Simulation summary

Task: estimate the r2SCAN+rVV10 result for Cu<sub>2</sub>MgSnTe<sub>4</sub> [I-42m, #121].
Answer: calculated Kane energy at the minimum direct band gap 4.73 eV

Q: What does r2SCAN+U give for Mg<sub>3</sub>Mo<sub>2</sub>O<sub>7</sub> [Cc, #9]?
A: The calculated Kane energy at the minimum direct band gap is 0.14 eV, the calculated blueshift of the optical absorption onset from the electronic band gap is 0.18 eV, the birefringence Δn at 589 nm is 0.574 and the n(589 nm) is 1.80.

Q: What does DFT-r2SCAN give for 2H-WTe<sub>2</sub>?
A: The calculated Kane energy at the minimum direct band gap is 2.22 eV.

Task: estimate the DFT-r2SCAN result for NaNd5Se8 [I-4] (remark: 4f levels left out).
Answer: calculated Kane energy at the minimum direct band gap 0.41 eV